First-principles data

Within transition-state theory on optB88-vdW//r2SCAN+rVV10, AlCl3 adsorbed on a full inhibitor layer of (dimethylamino)trimethylsilane (bound by SiMe3(NMe2) + H* → SiC3H9* + C2H7N; 0.7 per nm²) on methylated a-SiO₂ (SiOCH model) with 2.8 Si-CH₃ and 1.4 OH per nm² (10 Pa gas pressure, 1.45 nm² cell) (remark: not checked against measurements; one patch of a glass that a learned potential made; the slab may have a lower form; with estimated vibrations) is found to have a log10 of the equilibrium fractional coverage by the intact molecule, ignoring reactions (250 °C) of -2.7.